The Sn_Sb defect in CaZn2Sb2 (#164) (1 out of 12) was studied in LDA (remark: doubtful: it includes the strain energy of another functional's geometry), where its substitution energy equals 0.69 eV.
Within r²SCAN, the Ga_Ge defect in GeSc2Te4 (#119) (1 out of 5) is found to have a substitution energy of -0.23 eV.
The Hg_Al defect (site 2 of 5) in GaAl5N5P (#156) (1 out of 15) was studied in LDA, where its substitution energy equals 4.19 eV.
The N_C defect (site 5 of 5) in Sn6C5Ge (#156) (1 out of 15) was studied in rVV10, where its substitution energy equals -0.48 eV.
A vanadium-for-Mo substitution in ordered Mo0.5W0.5O3 (#99) (1 out of 4) was studied in GGA-PBE, where its substitution energy equals 0.70 eV.
The Cd_Al defect (next to 5 Al and 7 Cu) in Cu3Al4 (#12) (1 out of 20) was studied in PET-OMat-S (machine-learned potential), where its substitution energy equals 0.61 eV.
The Bi_Ge defect (next to 1 C) in Ge3Si2C (#8) (1 out of 18) was studied in GGA-PBEsol, where its substitution energy equals 1.68 eV.
Within PET-OMat-S (machine-learned potential), the In_Sn defect in zinc metastannate (#161) (1 out of 8) is found to have a substitution energy of 1.35 eV.
Within LDA, F substituting for O (next to 2 Ru and 1 W) in WRuO4 (P-421m) (1 in 16) (remark: doubtful: it includes the strain energy of another functional's geometry) is found to have a substitution energy of 0.84 eV.
Within GGA-PBE, the F_O defect (next to 2 Ta and 1 W) in WTaO4 (#113) (1 out of 16) is found to have a substitution energy of 0.24 eV.
Zn substituting for Al in wurtzite AlAs (P63mc) (1 in 18) was studied in GGA-PBE (remark: doubtful), where its substitution energy equals 1.17 eV.
Within r²SCAN, the As_Se defect (3-fold site) in antimonselite (antimony triselenide) (1 out of 24) (remark: doubtful: it includes the strain energy of another functional's geometry) is found to have a substitution energy of 1.37 eV.